Computed values

Compound & Symmetry & Case & Theory & Remark & Calculated band gap [eV] & measured \\
\hline
tetragonal In5CoY & #123 & uniaxial strain ε = +2.4% along [001] & WC & - & 0.00 & - \\
monoclinic Bi2MgO6 & #12 & - & BEEF-vdW & - & 0.00 & Bi2MgO6 (P42/mnm): optical gap = 1.8 eV (diffuse reflectance) \\
rhombohedral Hg3Be2Se2Te3 & #160 & - & HSEsol & - & 0.35 & - \\
monoclinic PdPtSe3S & #12 & ordered P-1 structure with 46% unlike-atom pairs & r2SCAN+D3(BJ) & doubtful: the cells may differ in a second way, such as a distortion that only some of them made, so their differences needn't come from the stated change & 0.00 & - \\